Computed values

- rhombohedral SnGeBi2Te5 (R3m): DFT-LDA (remark: doubtful: it includes the strain energy of another functional's geometry) formation energy per atom -0.17 eV per atom
- orthorhombic K2NaLiZn2Se4 (C222): r²SCAN+SOC formation energy per atom -1.15 eV per atom
- tetragonal RbBaAgVSe4 (I-4): vdW-DF-cx (remark: doubtful: it includes the strain energy of another functional's geometry) formation energy per atom -0.93 eV per atom
- cubic RbLiSO4 (F-43m): WC (remark: doubtful: it includes the strain energy of another functional's geometry) formation energy per atom -1.91 eV per atom
- tetragonal CaMnAs (P4/nmm): HSE06+D3(BJ) (remark: doubtful: it includes the strain energy of another functional's geometry) formation energy per atom -0.78 eV per atom
- tetragonal CsBaCl3 (P4/mbm): r2SCAN meta-GGA formation energy per atom -2.62 eV per atom
- tetragonal Sn4O5 (I4/m): r2SCAN meta-GGA formation energy per atom -0.99 eV per atom
- CrB2 (R-3m): BEEF-vdW formation energy per atom -0.41 eV per atom; vs expt.: CrB2 (hexagonal, P6/mmm): formation enthalpy = -125.5 kJ/mol (298 K)
- Na3AuS2 (R-3c): PET-OMat-S (machine-learned potential) formation energy per atom -0.93 eV per atom
- tetragonal LaCoSi (P4/nmm): SevenNet-0 (machine-learned potential) formation energy per atom -0.71 eV per atom
- cubic Ba2GaSbO6 (Fm-3m): DFT-LDA formation energy per atom -2.55 eV per atom
- orthorhombic IrCu2 (Immm): r2SCAN meta-GGA formation energy per atom 0.16 eV per atom
- triclinic Ti5Ta (P-1): optB88-vdW (remark: doubtful: it includes the strain energy of another functional's geometry) formation energy per atom 0.06 eV per atom
- cubic ZrNbV4 (F-43m): PET-OMAD-S (machine-learned potential) formation energy per atom 0.02 eV per atom
- hexagonal Sn2PbSi (P-6m2): PBEsol+D3(BJ) formation energy per atom 0.24 eV per atom
- NaPt2Se3 (R-3m): PET-OMAD-S (machine-learned potential) formation energy per atom -0.55 eV per atom
- trigonal Na2TeF6 (P-31m): DFT (PBEsol) formation energy per atom -2.41 eV per atom
- Cu2ZnSnSe2S2 (Fmm2), 1 + 1 superlattice: DFT (PBEsol) formation energy per atom -0.42 eV per atom
- monoclinic Ga3AlPN3 (Pm): HSE06 hybrid DFT (remark: doubtful) formation energy per atom -0.53 eV per atom
- cubic CaTiF6 (Fm-3m): DFT-LDA (remark: doubtful: it includes the strain energy of another functional's geometry) formation energy per atom -3.82 eV per atom
- CaZn2AlSi (I-4m2): r²SCAN+SOC formation energy per atom -0.30 eV per atom
- orthorhombic TiTa2B4 (Immm): rMS-RPBEl formation energy per atom -0.91 eV per atom
- orthorhombic MnCu5 (Cmmm): DFT (PBEsol) formation energy per atom 0.09 eV per atom
- tetragonal Y3Hg2Ga (P4/mmm): PET-OMat-S (machine-learned potential) formation energy per atom -0.55 eV per atom